rhombohedral B2 Be3 O6 (R-3c, no. 167) by r²SCAN → mean atomic volume 8.2 Å3/atom
rhombohedral silver antimony sulfide (R-3m, no. 166) by r²SCAN → E_f -0.19 eV per atom; vs measured: AgSbS2 (phase not stated): formation enthalpy -103 kJ/mol (298 K, EMF)
cubic Cs1 F6 Fr2 Sc1 (Fm-3m, no. 225) by r²SCAN → mean atomic volume 22.7 Å3/atom
monoclinic Mn1 N5 Zr3 (C2/m, no. 12) by r²SCAN → net spin moment 0.00 μ_B/atom
tetragonal Ca1 Ni4 Ta2 (I4/mmm, no. 139) by r²SCAN → E_f -0.20 eV per atom
trigonal C1 Ca1 N2 Ti2(01-13) (P-3m1, no. 164) by r²SCAN → surface energy 1.44 J m⁻²
orthorhombic Hf1 Mo1 Ru1 (Pmma, no. 51) by r²SCAN → E_f -0.49 eV per atom
hexagonal Hf4 N1 Zr3 (P6_3/m, no. 176) by r²SCAN → E_f -0.51 eV per atom
CuSnO3 (Cc) by r²SCAN+rVV10 → net spin moment 0.00 μ_B/atom
marshite (copper iodide), (100) face by r²SCAN → ionization energy 5.21 eV; vs measured: CuI (F-43m): ionisation energy 5.2 eV
orthorhombic Al2 S4 Ti1 (Pnma, no. 62) by r²SCAN+rVV10 → mean atomic volume 18.4 Å3/atom
monoclinic O2 Sn3 (P2_1/c, no. 14) by r²SCAN+rVV10 → theoretical density 6.63 g/cc, formation energy with respect to competing phases 63 meV atom⁻¹, E_coh per atom 4.33 eV per atom, density of states at the Fermi level 0.18 per eV per atom
Sc2Ti2O7 (C2/m) by r²SCAN → ε_elec from r2SCAN 4.28
orthorhombic Bi1 Fr5 H2 (Ibam, no. 72) by HSE06 → calculated smallest valence-to-conduction band separation at the same k-point 0.84 eV
orthorhombic Ni1 O6 Sb3 (Cmmm, no. 65) by r²SCAN+U+rVV10 → calculated band gap 0.00 eV
ScPt4Al (I4/mmm) by r²SCAN → E_f -1.09 eV per atom
triclinic As1 Cd3 Cr8 In1 S12 Se3 (P1, no. 1) by r²SCAN → rigidity modulus 34 GPa, elastic modulus (E) 89 GPa
triclinic P2 Pt1 S1 Y2 (P1, no. 1) by r²SCAN+rVV10 → theoretical density 5.90 g/cc, formation energy with respect to competing phases 221 meV atom⁻¹, E_coh per atom 5.68 eV per atom, density of states at the Fermi level 0.31 per eV per atom
Ag2InSbO6 (Imma) by r²SCAN+rVV10 → E_f -1.07 eV per atom
monoclinic Bi1 O5 Sc1 Sn1 (C2/c, no. 15) by r²SCAN+rVV10 → E_f -2.31 eV per atom
orthorhombic Ba1 Cr2 Te4 (Pnma, no. 62) by r²SCAN+rVV10 → maximum local magnetic moment 3.22 μB, μ_0M_s 0.00 T, energy gain of the FM state over the most stable alternative spin configuration -4 meV per magnetic atom
monoclinic nitrogen dioxide (P2_1/m, no. 11) by HSE06 → calculated smallest valence-to-conduction band separation at the same k-point 3.08 eV
orthorhombic Be1 Fe1 Mn2 (Imm2, no. 44) by r²SCAN → mean atomic volume 11.7 Å3/atom
monoclinic C2 Sc5 (P2_1/m, no. 11) by r²SCAN (remark: the magnetic order is undecided) → net spin moment 0.00 μ_B/atom
monoclinic Nb1 P5 Ti3 (P2_1/m, no. 11) by r²SCAN+rVV10 → E_f -0.99 eV per atom
monoclinic C1 Mo1 V1 (C2/m, no. 12) by r²SCAN → mean atomic volume 11.7 Å3/atom
trigonal In2 O9 Sc4 (P-3c1, no. 165) by r²SCAN → mean atomic volume 12.1 Å3/atom
rhombohedral Ag1 F4 Tl1 (R-3m, no. 166) by r²SCAN → mean atomic volume 14.4 Å3/atom
trigonal Na3 Nb2 Se6 (P-31m, no. 162) by r²SCAN+rVV10 → E_f -1.03 eV per atom
Ni2Sc2Te5 (C2/m) by r²SCAN+rVV10 → mean atomic volume 25.9 Å3/atom
tetragonal Ni7 Se1 Ta2 (P4/nmm, no. 129) by r²SCAN+rVV10 → net spin moment 0.00 μ_B/atom
tetragonal Fe1 Nd1 Si1 (P4/nmm, no. 129) by r²SCAN (remark: 4f moments left out) → maximum local magnetic moment 2.43 μB, μ_0M_s 0.00 T, absolute spin polarisation at the Fermi level 0.00 %, energy gain of the FM state over the most stable alternative spin configuration -121 meV per magnetic atom; vs measured: saturation moment per atom 0.467 μB (PbFCl type)